DFT results

AlAs₂In₂P (Cm); M06-SX; V/N: 25.2 Å³/atom
Al₂In₃N₃Sb₂ (R3m); PET-OMat-S (machine-learned potential); V/N: 19.9 Å³/atom
As₂Ca₂KRb (P4mm); r2SCAN; V/N: 34.3 Å³/atom
Ge₃PbSi₃Sn (Pm), (001) plane strained biaxially by +1%; PET-OMAD-S (machine-learned potential); V/N: 25.1 Å³/atom
Cl₂I₄P₃Rh₃ (Cm); rVV10; V/N: 24.9 Å³/atom
AlGaInP₄Y (Pm); optPBE-vdW; V/N: 24.8 Å³/atom
KMgP (P4/nmm); r2SCAN; V/N: 24.9 Å³/atom
Rh2CuAl (P4/mmm); r2SCAN+SOC; V/N: 12.9 Å³/atom
AlGa₃Sc₄ (Cm), under 5 GPa pressure; PBEsol; V/N: 18.1 Å³/atom
Ti2V (Cmcm); r2SCAN; V/N: 15.8 Å³/atom
CGeSi₁₀ (P3m1); r2SCAN+rVV10; V/N: 18.6 Å³/atom
C₃Mo₂TiZr₃ (P3m1); MACE-MPA-0 (machine-learned potential); V/N: 14.4 Å³/atom
LiAg4F5 (I4/m); HSE06 (remark: doubtful: this method may have relaxed the cell to another structure than the given one); V/N: 14.1 Å³/atom
Heusler Ru₂SnZr, (001) plane strained biaxially by +0.5%; HISS; V/N: 16.4 Å³/atom
Al₃Hf₂W (R3̄m); LDA; V/N: 16.8 Å³/atom
PRhZr (F4̄3m); MS0; V/N: 17.6 Å³/atom
Br₆LaRbSn (P312); PBEsol; V/N: 40.7 Å³/atom
MoNiTi₂ (Cmmm); r2SCAN; V/N: 14.6 Å³/atom
Se₂TeZn₃ (Imm2), (001) plane strained biaxially by +1.5%; Stillinger-Weber (force field); V/N: 25.1 Å³/atom
Mg₂NY (R3̄m); HSE12+SOC; V/N: 19.3 Å³/atom
Al₃AsInN₃ (Pm), under 16 GPa pressure; PBEsol; V/N: 12.7 Å³/atom
Cd₃Mg₃S₂Se₄ (P3m1); r2SCAN; V/N: 26.4 Å³/atom
CdCsNaSe₂ (I4̄m2); PBEsol+D3; V/N: 29.3 Å³/atom
ClO₆PtRb (P312), under uniaxial strain of +1% in the [0001] direction; r2SCAN; V/N: 14.8 Å³/atom